We ran r²SCAN+U on NaLi2NpBr8 (space group No. 2) and found that its sizes of spin moments (with spin-orbit coupling, Np) is 2.37 μB. When TiAg3Au6 (space group P21/m) is calculated with r2SCAN, the sizes of spin moments (with spin-orbit coupling, Ti) is 0.73 μB. When Tl3Pb2US6 (space group C2/m) is calculated with r²SCAN+rVV10, the sizes of spin moments (with spin-orbit coupling, U) is 1.11 μB. We ran r2SCAN on Fe3RuIr12 (space group P4/mmm) and found that its sizes of spin moments (with spin-orbit coupling, Fe) is 3.24 μB. When Cs3SrPu2Br9 (space group P-3m1) is calculated with r²SCAN+rVV10, the sizes of spin moments (with spin-orbit coupling, Pu) is 5.29 μB and the net spin moment (with spin-orbit coupling) is 11.67 μB per formula unit. We ran r2SCAN on Hf2CoNi (space group No. 38) and found that its sizes of spin moments (with spin-orbit coupling, Co) is 0.75 μB. We ran r²SCAN+U on Mn2HfGe4O12 (space group No. 125) and found that its sizes of spin moments (with spin-orbit coupling, Mn) is 4.22 μB. We ran r2SCAN on Cu3MnTe2S2 (space group No. 35) and found that its sizes of spin moments (with spin-orbit coupling, Mn) is 2.98 μB and its net spin moment (with spin-orbit coupling) is 2.09 μB per formula unit. When Bi5MnFe4O15 (space group No. 1) is calculated with r²SCAN+U, the sizes of spin moments (with spin-orbit coupling, Mn) is 3.26 μB and the sizes of spin moments (with spin-orbit coupling, Fe) is 3.88 μB. When KNa2PtO2 (space group No. 58) is calculated with r2SCAN, the sizes of spin moments (with spin-orbit coupling, Pt) is 0.33 μB and the sizes of spin moments (with spin-orbit coupling, O) is 0.17 μB. When Ni5Rh5Ir2 (space group C2/m) is calculated with r2SCAN, the sizes of spin moments (with spin-orbit coupling, Ir) is 0.33 μB and the net spin moment (with spin-orbit coupling) is 5.39 μB per formula unit. When OsO(PO4) (space group No. 15) is calculated with r2SCAN, the sizes of spin moments (with spin-orbit coupling, Os) is 0.93 μB. We ran r2SCAN on AcAlRuO6 (space group No. 163) and found that its sizes of spin moments (with spin-orbit coupling, Ru) is 1.00 μB. We ran r2SCAN on Cu3PuSe3 (space group No. 148) and found that its sizes of spin moments (with spin-orbit coupling, Pu) is 4.67 μB. When Tl3Bi2MnTe6 (space group No. 12) is calculated with r²SCAN+rVV10, the sizes of spin moments (with spin-orbit coupling, Mn) is 4.33 μB and the net spin moment (with spin-orbit coupling) is 4.36 μB per formula unit. When NpSi (space group No. 63) is calculated with r2SCAN, the sizes of spin moments (with spin-orbit coupling, Np) is 3.48 μB. When InSnVBr6 (space group No. 149) is calculated with r²SCAN+U+rVV10, the sizes of spin moments (with spin-orbit coupling, V) is 2.40 μB. We ran r2SCAN on RhAu5 (space group No. 8) and found that its sizes of spin moments (with spin-orbit coupling, Rh) is 0.84 μB. When Na2PbNpCl8 (space group No. 10) is calculated with r²SCAN+rVV10, the sizes of spin moments (with spin-orbit coupling, Np) is 2.72 μB and the net spin moment (with spin-orbit coupling) is 2.87 μB per formula unit. When PbGdCuSe3 (space group No. 63) is calculated with r²SCAN+rVV10, the sizes of spin moments (with spin-orbit coupling, Gd) is 6.96 μB. When Rb3Ce2AcSe6 (space group No. 12) is calculated with r²SCAN+rVV10, the sizes of spin moments (with spin-orbit coupling, Ce) is 1.01 μB. We ran r²SCAN+rVV10 on Na2AgPbCl8 (space group No. 2) and found that its sizes of spin moments (with spin-orbit coupling, Ag) is 0.38 μB. We ran r2SCAN on HfMnB4 (space group No. 55) and found that its sizes of spin moments (with spin-orbit coupling, Mn) is 1.64 μB. We ran r²SCAN+rVV10 on Au(O2)F4 (space group No. 2) and found that its sizes of spin moments (with spin-orbit coupling, O) is 0.34 μB and its net spin moment (with spin-orbit coupling) is 1.04 μB per formula unit.